Calculated properties

Within LAK on r²SCAN geometries, a Ga atom (bonded to 5 O; 3.64 Å from the defect) at an O vacancy (charge +2; the missing O was bonded to 2 In, 1 Ga and 1 Zn; nearest metals In at 2.3 Å, Zn at 2.4 Å, In at 2.4 Å, Ga at 2.7 Å and Zn at 3.2 Å) in InGaZnO$_4$ (amorphous, quench rate = 3 K/ps) (remark: such values missed their lab check; a learned potential made the glass; the sign means little, as η is near 1) is found to have a quadrupole coupling C_Q of ⁷¹Ga of -11.2 MHz.

One impact of a neutral 5 eV H atom on rearranged form of amorphous SiO2 with F (incident along the normal, on a line that passes 0.56 Å from F 1.4 Å below the top and 0.92 Å from Si 2.3 Å below the top, slab at 0 K, depths below the host's highest atom, negative above it) was studied in r²SCAN molecular dynamics (remark: one trajectory, not a mean; a learned potential made the glass), where its gain in potential energy (at 13 fs) equals 0.65 eV, its gain in potential energy (at 15.3 fs) equals 0.30 eV, its gain in potential energy (at 22 fs) equals 0.40 eV, its gain in potential energy (at 29.2 fs) equals 1.05 eV, its gain in potential energy (at 37.5 fs) equals 3.64 eV and its gain in potential energy (at 46.2 fs) equals 0.51 eV.